DFT results

Compound & Symmetry & System & Functional & Remark & Result \\
\hline
η2-AlCu & C2/m & neutral Al vacancy (next to 6 Al and 6 Cu), 30-atom cell, Al-rich & PET-MAD-S 1.6 (machine-learned potential) & - & ΔE$_{f}$ 1.28 eV \\
CuAgBrCl3 & P1 & - & r²SCAN+D3(BJ) & - & formation energy per atom -0.58 eV/atom \\
HfTiMo2N2 & Imma & - & r2SCAN & - & DOS within ~0.4 eV of E$_{F}$ 0.467 states/eV per atom; Hill-averaged shear modulus G$_{H}$ 146.2 GPa; isotropic Young's modulus in the Voigt–Reuss–Hill (VRH) scheme 370.2 GPa; ΔE$_{mix}$ vs. P4/nmm HfMoN and P4/nmm TiMoN 18.42 meV/atom; polycrystalline Poisson's ratio ν (Hill average) 0.266; v$_{L}$ (polycrystal) 6.816 km/s \\
As$_{8}$Ga$_{9}$N & P31m & neutral As monovacancy (VAs) (site 3 of 3), 36-atom host supercell, chemical potentials taken from the elemental phases & HSE06 & doubtful: it includes the strain energy of another functional's geometry & ΔE$_{f}$ 3.24 eV \\
As$_{3}$B$_{7}$P$_{2}$Sb$_{2}$ & R3m & Si dopant on a B site (SiB) (next to 1 As and 3 P), substitution level 1/28 & HSE06 & - & calculated widest gap in the density of states around E$_{F}$ 0.466 eV; calculated ε(lowest unoccupied) − ε(highest occupied) 0.000 eV \\
Ca$_{3}$Ge$_{2}$O$_{8}$Sr & Amm2 & - & rigid-ion Morse (force field) & - & Hill-averaged shear modulus G$_{H}$ 74.23 GPa; isotropic Young's modulus in the Voigt–Reuss–Hill (VRH) scheme 191.7 GPa; largest normal-mode wavenumber at the simulation cell's Brillouin-zone center 951.5 1/cm; ΔE$_{mix}$ vs. I4/mmm Ca$_{2}$GeO$_{4}$ and I4/mmm Sr$_{2}$GeO$_{4}$ 12.26 meV/atom; polycrystalline Poisson's ratio ν (Hill average) 0.291; v$_{L}$ (polycrystal) 7.307 km/s \\
CdCuO$_{4}$Zn$_{2}$ & P3m1 & F dopant on an O site (FO) (next to 3 Cd and 1 Cu), x_F = 25% & LDA & - & DOS within ~0.4 eV of E$_{F}$ 0.246 states/eV per atom; total spin moment per cell 0.000 μB; max. atomic spin moment m$_{s}$ 0.000 μB \\
AgAuPd$_{2}$Sn$_{4}$ & P$\bar{3}$m1 & - & r2SCAN & - & cell length a 4.191 Å; cell length c 11.26 Å \\